Calculated properties

Task: estimate the LDA result for an NbOI2-type monolayer of NbOI2 (at +1% biaxial strain, relaxed from a polar start) (remark: not checked against measurements).
Answer: lattice constant along the M–O chain axis 3.872 Å, lattice constant along the halide-bridged axis 7.476 Å, vertical distance between the topmost and bottommost atoms 4.51 Å, dimerization of the metal atoms, long minus short metal–metal separation across the halogen bridges 1.245 Å, 2D polarization (in-plane) 66 pC/m and cation effective charge over the full polar displacement 10.2 e